Computed values

DFT (r2SCAN) run on tetragonal In2Ir2Sr in I4/mmm, #139 finished: incompressibility = 107 GPa
DFT (r2SCAN) run on tetragonal GaAg2BS4 in I-4, #82 finished: incompressibility = 81 GPa
DFT (r2SCAN) run on BaRh3Zn2 in P6/mmm finished: incompressibility = 119 GPa
DFT (r2SCAN) run on tetragonal Ag4PtCa5 in P4/mmm, #123 finished: incompressibility = 46 GPa